1. alpha-quartz silicon dioxide [P3221], Li–S complex (Li_i–S_O), M_tot = 1 μ_B at q = 0, M_tot = 0 μ_B at q = -1: r²SCAN (remark: one charge is never the lowest (negative U); such values missed their lab check) Franck–Condon energy EFC in final charge state 0, from the ground-state geometry of initial charge state -1 2.07 eV, Huang-Rhys parameter for charge state 0, from the relaxed geometry of charge state -1 77, ħω_eff, charge state q = 0, along the 0/-1 configuration coordinate 23 meV, Franck–Condon energy EFC in final charge state -1, from the ground-state geometry of initial charge state 0 1.73 eV, Huang-Rhys parameter for charge state -1, from the relaxed geometry of charge state 0 58, ħω_eff, charge state q = -1, along the 0/-1 configuration coordinate 25 meV
2. monoclinic HfO2 [P21/c], Al on Hf's site next to Al on Hf's site, net spin 0 μB at charge 0 and 1 μB at charge -1, in a metastable form at charge -1: DD-r2SCAN (remark: a lower electronic state was found; one charge is never the lowest (negative U); such values missed their lab check) Franck–Condon energy EFC in final charge state 0, from the ground-state geometry of initial charge state -1 3.39 eV, Huang-Rhys parameter for charge state 0, from the relaxed geometry of charge state -1 54, ħω_eff, charge state q = 0, along the 0/-1 configuration coordinate 61 meV, ħω_eff, charge state q = -1, along the 0/-1 configuration coordinate 27 meV
3. 2H-tungsten diselenide, P dopant on a Se site, M_tot = 1 μ_B at q = 0, M_tot = 0 μ_B at q = -1: r²SCAN (remark: depends on the cell's size; such values missed their lab check) Franck–Condon energy EFC in final charge state 0, from the ground-state geometry of initial charge state -1 0.02 eV, Huang-Rhys parameter for charge state 0, from the relaxed geometry of charge state -1 0.98, ħω_eff, charge state q = 0, along the 0/-1 configuration coordinate 15 meV, Franck–Condon energy EFC in final charge state -1, from the ground-state geometry of initial charge state 0 0.02 eV, Huang-Rhys parameter for charge state -1, from the relaxed geometry of charge state 0 1.1, ħω_eff, charge state q = -1, along the 0/-1 configuration coordinate 17 meV
4. monoclinic zirconium dioxide, N dopant on an O site, O site with 3 Zr ligands, mean bond length 2.09 Å, net spin moment 0 μB when the charge is +1 and 1 μB when it is 0: HSE (remark: one charge is never the lowest (negative U); a lower electronic state was found; from an extrapolated curve; such values missed their lab check) Franck–Condon energy EFC in final charge state 0, from the ground-state geometry of initial charge state +1 3.73 eV
5. fluorite calcium fluoride, O dopant on a F site, M_tot = 1 μ_B at q = 0, M_tot = 0 μ_B at q = -1: HSE (remark: from an extrapolated curve; such values missed their lab check) Franck–Condon energy EFC in final charge state 0, from the ground-state geometry of initial charge state -1 1.95 eV, Huang-Rhys parameter for charge state 0, from the relaxed geometry of charge state -1 50
6. diamond cubic silicon [Fd-3m], F–Sn complex (F_i–Sn_Si), spin state with total moment 1 μB for defect charge 0 and 0 μB for defect charge -1, metastable form of the defect at charge 0: DD-r2SCAN (remark: one charge is never the lowest (negative U); such values missed their lab check) Franck–Condon energy EFC in final charge state 0, from the ground-state geometry of initial charge state -1 0.14 eV, Huang-Rhys parameter for charge state 0, from the relaxed geometry of charge state -1 5.9, ħω_eff, charge state q = 0, along the 0/-1 configuration coordinate 24 meV, Franck–Condon energy EFC in final charge state -1, from the ground-state geometry of initial charge state 0 0.18 eV, Huang-Rhys parameter for charge state -1, from the relaxed geometry of charge state 0 6.7, ħω_eff, charge state q = -1, along the 0/-1 configuration coordinate 27 meV
7. hexagonal La2O3 [P-3m1], N on O's site, net spin 0 μB at charge +1 and 1 μB at charge 0, in a metastable form at charge 0: r²SCAN (remark: one charge is never the lowest (negative U); from an extrapolated curve; such values missed their lab check) Franck–Condon energy EFC in final charge state 0, from the ground-state geometry of initial charge state +1 0.92 eV, Huang-Rhys parameter for charge state 0, from the relaxed geometry of charge state +1 37
8. bixbyite yttria, F dopant on an O site, spin state with total moment 1 μB for defect charge 0 and 0 μB for defect charge -1, metastable form of the defect at charge 0: HISS (remark: it has rearranged away from the named sites; such values missed their lab check) Franck–Condon energy EFC in final charge state 0, from the ground-state geometry of initial charge state -1 0.88 eV, Huang-Rhys parameter for charge state 0, from the relaxed geometry of charge state -1 21, ħω_eff, charge state q = 0, along the 0/-1 configuration coordinate 35 meV, Franck–Condon energy EFC in final charge state -1, from the ground-state geometry of initial charge state 0 0.85 eV, Huang-Rhys parameter for charge state -1, from the relaxed geometry of charge state 0 20, ħω_eff, charge state q = -1, along the 0/-1 configuration coordinate 35 meV
9. wurtzite AlN [P63mc], Ca on Al's site next to interstitial H, net spin 1 μB at charge -1 and 0 μB at charge -2: DD-r2SCAN (remark: one charge is never the lowest (negative U); the pair isn't bound at some charges; such values missed their lab check) Franck–Condon energy EFC in final charge state -1, from the ground-state geometry of initial charge state -2 1.21 eV, Huang-Rhys parameter for charge state -1, from the relaxed geometry of charge state -2 19, ħω_eff, charge state q = -1, along the -1/-2 configuration coordinate 57 meV, Franck–Condon energy EFC in final charge state -2, from the ground-state geometry of initial charge state -1 1.48 eV, Huang-Rhys parameter for charge state -2, from the relaxed geometry of charge state -1 21, ħω_eff, charge state q = -2, along the -1/-2 configuration coordinate 67 meV
10. hafnon (hafnium orthosilicate), Cu dopant on a Hf site, M_tot = 3 μ_B at q = 0, M_tot = 2 μ_B at q = -1: DD-r2SCAN (remark: the same atoms are lower as another defect; the spin is unsure; such values missed their lab check) Franck–Condon energy EFC in final charge state 0, from the ground-state geometry of initial charge state -1 1.10 eV, Huang-Rhys parameter for charge state 0, from the relaxed geometry of charge state -1 28, ħω_eff, charge state q = 0, along the 0/-1 configuration coordinate 32 meV, Franck–Condon energy EFC in final charge state -1, from the ground-state geometry of initial charge state 0 1.45 eV, Huang-Rhys parameter for charge state -1, from the relaxed geometry of charge state 0 33, ħω_eff, charge state q = -1, along the 0/-1 configuration coordinate 38 meV
11. θ-aluminum oxide [C2/m], Al vacancy, Al site with 4 O ligands, mean bond length 1.77 Å, net spin moment 2 μB when the charge is +1 and 3 μB when it is 0: HISS (remark: the spin is unsure; such values missed their lab check) Franck–Condon energy EFC in final charge state +1, from the ground-state geometry of initial charge state 0 1.96 eV
12. wurtzite gallium(III) nitride, vacancy–Zn complex (V_Ga–Zn_Ga), M_tot = 3 μ_B at q = -1, M_tot = 2 μ_B at q = -2: HSE (remark: the spin is unsure; the pair isn't bound at some charges; such values missed their lab check) Franck–Condon energy EFC in final charge state -1, from the ground-state geometry of initial charge state -2 0.46 eV, Huang-Rhys parameter for charge state -1, from the relaxed geometry of charge state -2 11, ħω_eff, charge state q = -1, along the -1/-2 configuration coordinate 33 meV, Franck–Condon energy EFC in final charge state -2, from the ground-state geometry of initial charge state -1 0.55 eV, Huang-Rhys parameter for charge state -2, from the relaxed geometry of charge state -1 13, ħω_eff, charge state q = -2, along the -1/-2 configuration coordinate 36 meV
13. antiferrodistortive STO, Cu dopant on a Ti site, M_tot = 2 μ_B at q = -1, M_tot = 1 μ_B at q = -2: HISS (remark: depends on the cell's size; may include a distortion of the host itself; such values missed their lab check) Franck–Condon energy EFC in final charge state -1, from the ground-state geometry of initial charge state -2 1.05 eV, Huang-Rhys parameter for charge state -1, from the relaxed geometry of charge state -2 29, ħω_eff, charge state q = -1, along the -1/-2 configuration coordinate 29 meV, Franck–Condon energy EFC in final charge state -2, from the ground-state geometry of initial charge state -1 1.10 eV, Huang-Rhys parameter for charge state -2, from the relaxed geometry of charge state -1 29, ħω_eff, charge state q = -2, along the -1/-2 configuration coordinate 31 meV
14. HfZrO4 [Pc], F on O's site, on the O site with 1 Hf + 2 Zr neighbours at a mean 2.11 Å, net spin 1 μB at charge 0 and 0 μB at charge -1: r²SCAN (remark: one charge would lose its carrier to a band; such values missed their lab check) Franck–Condon energy EFC in final charge state 0, from the ground-state geometry of initial charge state -1 1.18 eV, Huang-Rhys parameter for charge state 0, from the relaxed geometry of charge state -1 44, ħω_eff, charge state q = 0, along the 0/-1 configuration coordinate 22 meV, ħω_eff, charge state q = -1, along the 0/-1 configuration coordinate 24 meV
15. 4H-silicon carbide, H–Si complex (H_i–Si_C), at the h site of C, total magnetic moment 0 μ_B for q = +1 and 1 μ_B for q = 0, metastable configuration for q = +1: DD-r2SCAN (remark: one charge is never the lowest (negative U); such values missed their lab check) Franck–Condon energy EFC in final charge state +1, from the ground-state geometry of initial charge state 0 0.94 eV
16. zinc-blende gallium(III) arsenide [F-43m], vacancy–Be complex (V_Ga–Be_Ga), spin state with total moment 3 μB for defect charge -1 and 2 μB for defect charge -2, metastable form of the defect at charge -1: HSE (remark: the spin is unsure; the pair isn't bound at some charges; such values missed their lab check) Franck–Condon energy EFC in final charge state -1, from the ground-state geometry of initial charge state -2 0.15 eV, Huang-Rhys parameter for charge state -1, from the relaxed geometry of charge state -2 12, ħω_eff, charge state q = -1, along the -1/-2 configuration coordinate 12 meV, Franck–Condon energy EFC in final charge state -2, from the ground-state geometry of initial charge state -1 0.19 eV, Huang-Rhys parameter for charge state -2, from the relaxed geometry of charge state -1 14, ħω_eff, charge state q = -2, along the -1/-2 configuration coordinate 13 meV